IrOs<sub>3</sub>Ba<sub>2</sub>B<sub>4</sub> (P-4m2) / DFT (r2SCAN) / energy of formation: -0.35 eV/atom
Cs<sub>3</sub>SbF<sub>6</sub> (R3) / r2SCAN+rVV10 / energy of formation: -2.84 eV/atom
GeS (P63mc) / HSE06+D3 / energy of formation: -0.17 eV/atom; vs lab value: GeS (Pnma): formation enthalpy -69 kJ/mol (298 K)
Mn<sub>3</sub>Ag<sub>4</sub>O<sub>8</sub> (R32) / r2SCAN+U / energy of formation: -1.22 eV/atom
Al<sub>8</sub>Zn<sub>9</sub>Na<sub>2</sub> (P6<sub>3</sub>/mmc) / DFT (r2SCAN) / energy of formation: -0.01 eV/atom
Ac<sub>2</sub>CTe (R-3m) / DFT (r2SCAN) / energy of formation: -0.87 eV/atom
FeBe4 (I4/m), no spin / DFT (r2SCAN) / energy of formation: -0.01 eV/atom
Ga<sub>2</sub>Te (P4<sub>1</sub>2<sub>1</sub>2) / r2SCANh / energy of formation: -0.21 eV/atom